Computed values

When monoclinic Mg3Zn2Cd4Se9 (space group #8) is calculated with PET-MAD-S 1.6 (machine-learned potential), the bulk modulus B0 is 51 GPa.
We ran r2SCAN on tetragonal MoIr4Rh2Ga (space group #123) and found that its bulk modulus B0 is 308 GPa.
We ran MACE-MPA-0 (machine-learned potential) on trigonal V3Mo2Cr4 (space group #164) and found that its bulk modulus B0 is 265 GPa.
When tetragonal Ta3PdPt2 (space group #123) is calculated with r2SCAN, the bulk modulus B0 is 250 GPa.
We ran MACE-MPA-0 (machine-learned potential) on Ca2PtO4 (space group Pbam) and found that its bulk modulus B0 is 110 GPa.
We ran PET-MAD-S 1.6 (machine-learned potential) on monoclinic Ag2B2SSe3 (space group #5) and found that its bulk modulus B0 is 73 GPa.
We ran r2SCAN on orthorhombic Fe2Co3Ir7 (space group #65) and found that its bulk modulus B0 is 267 GPa.
When orthorhombic Ba2Au5Ag5 (space group #47) is calculated with PBEsol, the bulk modulus B0 is 86 GPa.
When monoclinic Y2C3N6 (space group #12) is calculated with PET-OMAD-S (machine-learned potential), the bulk modulus B0 is 105 GPa.
We ran MACE-MPA-0 (machine-learned potential) on tetragonal Sr3Co2O4Cl2 (space group #139) and found that its bulk modulus B0 is 55 GPa.
We ran PET-OMat-S (machine-learned potential) on monoclinic Ru4Ag2Cu5Ni (space group #8) and found that its bulk modulus B0 is 168 GPa.
We ran MACE-MPA-0 (machine-learned potential) on Nb2MnSi2 (space group P4/mbm) (remark: not the ground state) and found that its bulk modulus B0 is 138 GPa.
We ran PBEsol on monoclinic MgCd3SeTe3 (space group #6) and found that its bulk modulus B0 is 42 GPa.
We ran PET-MAD-S 1.6 (machine-learned potential) on orthorhombic ordered Hf0.5Ti0.5Ge2 (space group #38) and found that its bulk modulus B0 is 106 GPa.
We ran PBEsol on In4GaAs4Sb (space group Cm) and found that its bulk modulus B0 is 54 GPa.
We ran MACE-MPA-0+D3(BJ) (machine-learned potential) on cubic Sr2TiSnO6 (space group #225) and found that its bulk modulus B0 is 162 GPa.